Calculated properties

According to r2SCAN, ordered NaTa0.5Nb0.5O3 in R3 (remark: doubtful: it includes the strain energy of another functional's geometry) has an energy of mixing from NaNbO3 and NaTaO3 in the R3c structure of 1.448 meV/atom.
At the GFN1-xTB (tight binding) level, NbW2MoS8 in Pmm2 shows a density of states within about 0.4 eV of the Fermi level of 0.298 states/eV per atom.
According to PBE, the (110) surface of chalcopyrite LiInTe2 in I-42d (9.2 Å film) has a surface energy of 0.28 J/m².
According to RPBE, a VPtSi(110) slab in F-43m (film thickness 6.2 Å) (remark: doubtful) has a density of states within about 0.2 eV of the Fermi level of 0.843 states/eV per atom, a spin polarisation near the Fermi level of -0.22 % and a largest spin moment on one atom of 1.922 μB.